Simulation summary

trigonal Co2Cu7 (space group P-31m, trigonal)
functional: PBEsol
density of states within about 0.2 eV of the Fermi level: 0.552 states/eV per atom
spin polarisation near the Fermi level: -36.02 %
shear modulus (Hill average): 70.62 GPa
Young's modulus (Hill average): 187.6 GPa
elastic constant C11: 312.7 GPa
elastic constant C12: 137.5 GPa

hexagonal HfPdNiAl (space group P-6m2, hexagonal)
functional: TM
density of states within about 0.2 eV of the Fermi level: 0.594 states/eV per atom

monoclinic Zr2W2N3 (space group C2/m, monoclinic), -0.8% [100] uniaxial strain
functional: MVS
density of states within about 0.2 eV of the Fermi level: 0.237 states/eV per atom

cubic LaPb (space group Pm-3m, cubic), with the lattice vectors of LaIn
functional: HSEsol+SOC
density of states within about 0.2 eV of the Fermi level: 0.997 states/eV per atom
mean Fermi velocity: 4.398 10⁵ m/s
elastic constant C11: 15.15 GPa
elastic constant C12: 90.39 GPa
elastic constant C44: -3.70 GPa

trigonal Ta2SnS4Se2 (space group P3m1, trigonal), +1.2% biaxial strain parallel to (0001)
functional: r²SCAN+D3(BJ)
density of states within about 0.2 eV of the Fermi level: 0.659 states/eV per atom
energy relative to the unstrained cell: 3.934 meV/atom
mean in-plane stress, positive in tension: 2.532 GPa

tetragonal TaAu5 (space group P4/mmm, tetragonal)
functional: PBEsol
density of states within about 0.2 eV of the Fermi level: 0.453 states/eV per atom

tetragonal Zr2IrNi3Si4 (space group P-4m2, tetragonal), -0.5% biaxial strain parallel to (001)
functional: HSE06
density of states within about 0.2 eV of the Fermi level: 0.234 states/eV per atom

tetragonal UIrGa5 (space group P4/mmm, tetragonal)
functional: LDA
density of states within about 0.2 eV of the Fermi level: 0.621 states/eV per atom

tetragonal VNi (space group P4/nmm, tetragonal)
functional: LDA+SOC
density of states within about 0.2 eV of the Fermi level: 0.912 states/eV per atom

SrHg3Ga (space group I4mm)
functional: HSE06
density of states within about 0.2 eV of the Fermi level: 0.360 states/eV per atom

tetragonal Hf2PdAs4 (space group P-4m2, tetragonal), +2.25% [110]/[001] shear strain
functional: LDA
density of states within about 0.2 eV of the Fermi level: 0.351 states/eV per atom

SrAg6As2 (space group P4/mmm), at 3 GPa
functional: TPSS
density of states within about 0.2 eV of the Fermi level: 0.342 states/eV per atom

trigonal ordered Sn1.5Si1.5C (space group P3m1, trigonal)
functional: HSE06
density of states within about 0.2 eV of the Fermi level: 0.270 states/eV per atom

trigonal ordered Sn0.375Ge0.25Si0.375 (space group P3m1, trigonal), external pressure of 1 GPa
functional: r2SCAN
density of states within about 0.2 eV of the Fermi level: 0.148 states/eV per atom

orthorhombic SrAg2Pt (space group Cmcm, orthorhombic)
functional: HSE06
density of states within about 0.2 eV of the Fermi level: 0.280 states/eV per atom

TiTe2, two-dimensional crystal
functional: LDA
density of states within about 0.2 eV of the Fermi level: 0.506 states/eV per atom

orthorhombic La2Sc2HfZrPt4 (space group C222, orthorhombic), +2.25% [100]/[001] shear strain
functional: HSEsol+SOC
density of states within about 0.2 eV of the Fermi level: 0.682 states/eV per atom

ScGa2 (space group Cmcm)
functional: HSE06
density of states within about 0.2 eV of the Fermi level: 0.425 states/eV per atom

tetragonal Sr2IrO4 (space group I4/mmm, tetragonal)
functional: HSE06
remark: doubtful: the cells may be in different spin or electronic states, so their differences needn't come from the stated change
density of states within about 0.2 eV of the Fermi level: 0.167 states/eV per atom
elastic constant C11: 154.8 GPa
elastic constant C12: 281.2 GPa

hexagonal TaWIr6 (space group P-6m2, hexagonal), -1% biaxial strain parallel to (0001)
functional: PBEsol
density of states within about 0.2 eV of the Fermi level: 0.467 states/eV per atom
energy relative to the unstrained cell: 7.300 meV/atom
mean in-plane stress, positive in tension: -7.868 GPa

rhombohedral Sc2SbS (space group R-3m, rhombohedral)
functional: r²SCAN+SOC
density of states within about 0.2 eV of the Fermi level: 0.460 states/eV per atom

tetragonal Y4AgZn (space group P4/mmm, tetragonal)
functional: AM05
density of states within about 0.2 eV of the Fermi level: 1.381 states/eV per atom

NiCu2Sn4 (space group R-3m)
functional: MS0
density of states within about 0.2 eV of the Fermi level: 0.385 states/eV per atom

cubic Mn7Pb (space group Fm-3m, cubic)
functional: PBEsol
remark: doubtful
density of states within about 0.2 eV of the Fermi level: 1.221 states/eV per atom
spin polarisation near the Fermi level: 4.97 %
largest spin moment on one atom: 2.410 μB